Computed values

anatase TiO2 with 1 La for Ti and 1 interstitial Li in 8 formula units, lowest arrangement found, stress-free, space group P1, the ideal anatase cell's axes a ≤ b by PBEsol (remark: not checked against measurements; the cell is polar, so this may be a frozen ferroelectric's response; includes local shifts around the defects) → ionic polarisation (point-charge model, formal valences) 12.2 μC/cm2
reaction Ni(PF$_{3}$)* → Ni* + PF$_{3}$* on Si-terminated NiSi$_{2}$(111) by rev-vdW-DF2 (remark: this method missed its lab check) → transition-state energy relative to the adsorbed reactant 1.18 eV
BN (F-43m), Mg on B's site, charge -1, no free-carrier scattering by PBEsol (partly with r²SCAN force constants) + T-matrix and Boltzmann transport (remark: the same calculation in r2SCAN missed its lab check on dopants that give free carriers; the defect's scattering is probably a little low) → κ$_{lat}$(300 K) at a defect concentration of 1×10¹⁷ cm⁻³ 866 W m-1 K-1, lattice thermal conductivity (LTC) with 1 × 10^18 defects/cm^3 at T = 300 K 840 W m-1 K-1, lattice thermal conductivity at 300 K for a defect concentration of 1 × 10¹⁹ cm⁻³ 702 W m-1 K-1, phonon thermal conductivity at 300 K and a defect density of 1 × 10²⁰ cm⁻³ 401 W m-1 K-1, lattice thermal conductivity at 300 K for a defect concentration of 1 × 10²¹ cm⁻³ 157 W m-1 K-1
C (Fd$\bar{3}$m), (110)[1$\bar{1}$0] shear loading, all other σ$_{ij}$ = 0 by r²SCAN → d(C–C) (most elongated C–C bond, shear strain γ = 0%) 1.541 angstrom, d(C–C) (most elongated C–C bond, shear strain γ = 1.4%) 1.541 angstrom, d(C–C) (most elongated C–C bond, shear strain γ = 3.5%) 1.542 angstrom, d(C–C) (most elongated C–C bond, shear strain γ = 7%) 1.544 angstrom, d(C–C) (most elongated C–C bond, shear strain γ = 10.5%) 1.549 angstrom, d(C–C) (most elongated C–C bond, shear strain γ = 14%) 1.555 angstrom
hydrogen-terminated silicon (100) in the 2×1 reconstruction (one H at each end of every dimer), one impact of a neutral 25 eV Ar atom, incident along the normal, on a line that passes 1.92 Å from Si 1.2 Å below the top and 0.14 Å from Si 2.5 Å below the top, slab at 0 K by r²SCAN molecular dynamics (remark: one trajectory, not a mean) → r$_{min}$(projectile–H) over the trajectory 2.75 angstrom, r$_{min}$(projectile–Si) over the trajectory 1.60 angstrom, max. recoil KE of any Si slab atom 12.11 eV, max. recoil KE of any H slab atom 0.16 eV
Al3Sc (Pm-3m), randomly placed Al atoms on Sc sites, 12.0 per 100 lattice sites, or 48% of the Sc sites by PBEsol → typical nearest-neighbour Sc–Sc separation 4.00 angstrom, typical separation of Sc from its nearest Al neighbour 2.84 angstrom, typical nearest-neighbour Al–Al separation 2.83 angstrom
low-density a-InGaZnO$_{4}$ (ρ = 5.24 g/cm³), O atom (bonded to 1 In and 3 Zn; to 3 Zn without the defect; 3.25 Å from the defect) at interstitial H (charge -1; as a hydroxyl; nearest metals Zn at 2.5 Å, Ga at 2.5 Å, In at 2.6 Å, In at 2.7 Å and Zn at 3.0 Å) by r²SCAN (remark: such values missed their lab check; a learned potential made the glass; metals trap two of the electrons, and in HSE06 such forms are almost never as stable as charge +1; includes a lasting rearrangement of the glass) → C_Q (e²qQ/h) of ¹⁷O 2.75 MHz, electric field gradient asymmetry parameter 0.38
fcc Cu(111) / 1 atomic plane of bcc Ta(110) / fcc Cu(111) junction, stacking sequence from the bottom, 14:10:14 surface-cell match, coherency strain at most 2.1%, relative azimuthal rotation of close-packed rows between neighbours 9° then 9°, untwinned leads of identical orientation by r²SCAN (remark: an idealized interface; a layer is distorted or partly rebuilt; a lower structure may exist) → net Bader charge per unit area of the lower Cu -3.7 e/nm², Bader charge transfer per unit area, Ta (positive when the Ta donates electrons) 7.3 e/nm², σ$_{Bader}$(Cu, top) -3.7 e/nm²
fully H-covered 4H-SiC(0001) (one adatom on each surface Si site), F atom (bonded to Si of the surface; accepting an H bond from F) of reacted XeF2 (split into Xe (with no bond to the surface), HF (with H from the slab, with no bond to the surface) and F (on Si)), surface coverage 1.02 nm⁻² by PBEsol ΔSCF on r²SCAN+rVV10 geometries (remark: its lab check passed, but had no case like this; other products may be lower) → F 1s BE (vs. E$_{vac}$ of the adsorbate-free surface, one-point calibration to experiment) 691.26 eV
amorphous 2:1:2 indium-gallium-zinc oxide, O atom (bonded to 1 Ga and 3 Zn; 2.95 Å from the defect) at interstitial H (charge -1; as H on metal; nearest metals Zn at 1.6 Å, In at 2.1 Å, Zn at 2.5 Å, Ga at 2.5 Å and Zn at 3.2 Å) by r²SCAN (remark: not checked against measurements; a learned potential made the glass; usually not the lowest form at this charge; includes a lasting rearrangement of the glass; without the cell's charged background, about 0.2 eV higher per unit of positive charge; with the core hole its sign may differ) → initial-state O 1s binding energy relative to the average for oxygen in the defect-free film 0.39 eV, O 1s BE shift (initial state only, same atom, defective minus pristine) 0.15 eV
gaseous Et2S⁺, doublet, cation of: diethyl sulfide by ωB97X-D3(BJ) → minimum C-H bond length 1.099 angstrom, longest C–H bond distance 1.106 angstrom, bond distance R(C-C) 1.524 angstrom, r(C–S) 1.781 angstrom
gaseous Ir(allyl)⁻, doublet, anion of: (allyl)iridium by ωB97X-D3(BJ) → smallest iridium–carbon internuclear separation (central atom to ligand) 2.044 angstrom, maximum Ir–C distance (central atom to ligand) 2.049 angstrom
reaction Ir(acac)3(g) + 3/2 Si2H6(g) → Ir(s) + 3 SiH3OC(CH3)(CHC(CH3)(O))(g), acac: acetylacetonate by optB88-vdW//rev-vdW-DF2 (remark: this method missed its lab check, putting depositions too far uphill) → electronic energy of reaction -1.88 eV, Gibbs free energy change at 200 °C for gaseous reactants and products each at 1 bar -2.46 eV, Gibbs free energy change at 300 °C for gaseous reactants and products each at 1 bar -2.59 eV, Gibbs free energy change at 400 °C for gaseous reactants and products each at 1 bar -2.71 eV
Ge-substituted Al$_{0.67}$Sc$_{0.33}$N in the rocksalt structure (cation-site occupancy: 12.5% Ge, 4.17% compensating vacancies), cell and ions relaxed to zero stress, single Al$_{24}$Sc$_{16}$Ge$_{6}$N$_{48}$ SQS cell by HSE06 on r²SCAN+rVV10 geometries (remark: this method missed its lab check) → theoretical E$_{gap}$ (counting any defect levels) 2.6 eV
decomposition of adsorbed SiH$_{2}$Cl to adsorbed SiH$_{2}$ and adsorbed Cl on the silicon-terminated (10$\bar{1}$1) face of hexagonal MoSi$_{2}$ by harmonic transition-state theory on optB88-vdW//rev-vdW-DF2 (remark: the same calculation in rev-vdW-DF2 missed its lab check on barriers; a pose with a barely broken bond is lower; the path may rise further; only an estimate, as no saddle converged) → log10(k$_{f}$/s⁻¹) at 200 °C 11.7, log10(k$_{f}$/s⁻¹) at 300 °C 11.8, log10(k$_{f}$/s⁻¹) at 400 °C 11.8
acac_ad + CH$_{3}$OH_ad → Hacac_ad + CH$_{3}$O_ad on the (111) surface of Pt, Hacac: acetylacetone (enol), acac: acetylacetonate by harmonic transition-state theory on rev-vdW-DF2 (remark: this method missed its lab check on barriers) → 200 °C forward rate constant per site at unit coverages, log10(k/s⁻¹) 9.8, 300 °C forward rate constant per site at unit coverages, log10(k/s⁻¹) 10.2, 400 °C forward rate constant per site at unit coverages, log10(k/s⁻¹) 10.5, log₁₀(k_−1/s⁻¹), reverse step, per site with θ = 1 for each reacting adsorbate, T = 300 °C 13.1
O–Si bond cleavage in adsorbed SiO, leaving O* and Si*, on NiAl(110) with mixed Al/Ni termination by rev-vdW-DF2 (remark: not checked against measurements) → surface reaction energy ΔE, each adsorbate in its own cell 0.16 eV
wurtzite GaN alloyed with Er at 33.3% of the cation sites, cell and ions relaxed to zero stress, single Ga$_{32}$Er$_{16}$N$_{48}$ SQS cell by HSE06 (remark: not checked against measurements) → open-circuit longitudinal sound velocity along the c axis 5.80 km s⁻¹
zincite (ZnO), nitrogen atom occupying an oxygen lattice site ($\mathrm{N_{O}}$), charge -1, C3v symmetry, local vibrational mode: the 3rd highest of 3, mostly of atoms other than the defect's N, in a phonon gap by HSE06 at r²SCAN's lattice (remark: its lab check passed, but had no case like this) → wave number within the harmonic approximation 285 cm⁻¹
HI adsorbed on the clean Rh(111) surface, adsorbed as the whole molecule, 1.01 per square nanometre by vdW-DF2 (remark: at best metastable, as a reacted form is lower in r2SCAN+rVV10) → d$_{min}$(I_ads-Rh_surf) 2.81 angstrom
(101) surface of α-cristobalite SiO$_{2}$ with a single-silanol density of 4.9 nm⁻², etch step (*O)3GeF + HCl(g) → (*O)2GeClF + *OH (HCl breaking the Ge-O back bond; Ge in place of the reacting Si atom), simulation box with 1.63 nm² in-plane area by transition-state theory on HSE06-D3(BJ)//r²SCAN+rVV10 with a CCSD(T) cluster correction (remark: r2SCAN+rVV10 missed its lab check on barriers) → log10(r/s⁻¹) for barrier crossing per vacant site from the gas at 1 Torr and 25 °C -12.8, log10(r/s⁻¹) for barrier crossing per vacant site from the gas at 1 Torr and 250 °C -6.3, log10(r/s⁻¹) for barrier crossing per vacant site from the gas at 1 Torr and 600 °C -2.7, log10 of the rate constant in s⁻¹ for reaction from the adsorbed state at 25 °C -7.7, log10 of the rate constant in s⁻¹ for reaction from the adsorbed state at 250 °C 0.5, log10 of the rate constant in s⁻¹ for reaction from the adsorbed state at 600 °C 4.8
unimolecular gas-phase decomposition of AsCl$_{2}$(NCO) to AsCl$_{2}$ + NCO by r²SCAN-D4//ωB97X-D3(BJ) (remark: not checked against measurements) → bond cleavage energy at 0 K 3.14 eV
N atom elimination from CH$_{2}$CN upon gas-phase electron capture to leave the CH$_{2}$C⁻ anion, parent molecule: cyanomethyl radical by r²SCAN-D4//ωB97X-D3(BJ) (remark: not checked against measurements) → thermodynamic energy threshold E$_{thr}$ at 0 K 5.93 eV
dissociation of an isolated HfHCl$_{3}$ molecule into HfCl$_{3}$ and H⁻ upon capture of a free electron by CCSD(T)//ωB97X-D3(BJ) (remark: not checked against measurements) → thermodynamic energy threshold E$_{thr}$ at 0 K 2.53 eV